Calculations on orthorhombic Sn5PbCd2Se2Te6 [Fmmm] with PBEsol yield a density of 6.995 g cm⁻³, an average nearest-neighbour interatomic distance of 3.014 Å, an a-axis lattice constant of 8.702 Å, a unit-cell parameter b of 12.33 Å, a c-axis length of 17.25 Å and a mean interatomic distance between lead and its 6 nearest neighbouring atoms of 3.154 Å.
With PBEsol, we obtain for the (11-20) facet of ferroelectric LN (5.1 Å thick film) an average nearest-neighbour interatomic distance of 1.852 Å, a film thickness measured between the outermost atomic centers of 4.715 Å and a minimum distance between any two atoms of 1.784 Å.